Simulation summary

When a tellurium atom occupying a silicon lattice site (Te<sub>Si</sub>) (site 4 of 5) in 15R-SiC (No. 160) (1 out of 35) is calculated with HSE06, the substitution energy is 7.59 eV. We ran HSE06 on LaAgF<sub>4</sub>(101) surface (No. 123) (thickness t = 9.9 Å) and found that its electron affinity is 2.67 eV. We ran N12 on CoTeO<sub>3</sub> (No. 62) (remark: not the ground state) and found that its volume is 11.5 Å³/atom. When a zinc atom occupying a cadmium lattice site (Zn<sub>Cd</sub>) (site 3 of 4) in Cd<sub>4</sub>Hg<sub>3</sub>Te<sub>7</sub> (No. 5) (1 out of 8) is calculated with r2SCAN+D3(BJ)-ATM, the theoretical widest gap near the Fermi level is 0.416 eV and the theoretical gap between filled and empty levels is 0.416 eV. We ran r²SCAN on a niobium atom occupying a zinc lattice site (Nb<sub>Zn</sub>) in B4 ZnO (1 out of 18) and found that its lattice constant a is 3.283 Å, its lattice constant c is 5.192 Å, its mean distance from the doped site to its 4 nearest neighbours is 2.063 Å and its change in volume per atom is 1.964 %. When Fe<sub>2</sub>Pd<sub>3</sub>Ni (No. 12) is calculated with GGA-PBEsol (remark: without LO-TO splitting), the highest zone-center phonon is 243 cm-1. We ran r2SCAN+SOC on Fe<sub>4</sub>RuSi<sub>7</sub> (No. 139) (intermediate pair) and found that its density of states within about 0.4 eV of the Fermi level is 0.494 states/eV per atom, its net spin moment of the cell is 3.606 μB, its largest spin moment on one atom is 0.790 μB and its largest orbital moment on one atom, in size is 0.056 μB. When a neutral bismuth-site vacancy (V<sub>Bi</sub>) in Mg<sub>3</sub>Rh<sub>3</sub>Bi (No. 166) (relative to the pure elements, supercell of 28 atoms) is calculated with PET-MAD-S 1.6 (machine-learned potential), the formation energy is 2.78 eV. We ran LDA on a sheet of Cr2Te2BrI (Pmm2) (1 layer) (remark: doubtful) and found that its work function is 5.79 eV. When a gold atom occupying a palladium lattice site (Au<sub>Pd</sub>) in MgRh<sub>2</sub>PdB (No. 10) (1 out of 6) is calculated with GGA-PBEsol, the density of states within about 0.4 eV of the Fermi level is 0.731 states/eV per atom. When PtAgBi2 (P-3m1) is calculated with PET-OMAD-S (machine-learned potential), the shear modulus (Hill average) is 23.90 GPa, the Young's modulus (Hill average) is 65.15 GPa, the elastic constant C11 is 108.4 GPa, the elastic constant C12 is 68.40 GPa, the elastic constant C13 is 58.61 GPa and the elastic constant C33 is 124.2 GPa. When a (010) slab of ordered Cd<sub>0.8</sub>Zn<sub>0.2</sub>S (thickness ≈ 10 Å, indexed as {110} in the underlying cubic cell, Te substituted for the outermost S) is calculated with HSE06, the theoretical band gap is 1.67 eV. We ran SevenNet-l3i5 (machine-learned potential) on NbCrGaC (No. 186) and found that its elastic constant C44 is 64.71 GPa, its Poisson's ratio (Hill average) is 0.343, its longitudinal speed of sound in a polycrystal is 5.885 km/s, its transverse speed of sound in a polycrystal is 2.880 km/s and its elastic Debye temperature is 407.6 K. We ran GGA-PBEsol on a neutral strontium-site vacancy (V<sub>Sr</sub>) (site 1 of 2) in Sr<sub>3</sub>TiCr<sub>2</sub>O<sub>9</sub> (No. 156) (45-site supercell) and found that its mean outward shift of the defect site's first shell of neighbours is 0.028 Å and its largest shift of a host atom is 0.053 Å. We ran PET-MAD-S 1.6 (machine-learned potential) on a neutral silver antisite on the aluminum site (Ag<sub>Al</sub>) in ordered AgGa<sub>0.5</sub>Al<sub>0.5</sub>Se<sub>2</sub> (No. 82) (relative to the pure elements, supercell of 32 atoms) and found that its formation energy is 3.24 eV. We ran r²SCAN on Y<sub>4</sub>CuIn(010) surface (No. 11) (thickness t = 7.0 Å) and found that its theoretical band gap is 0.00 eV.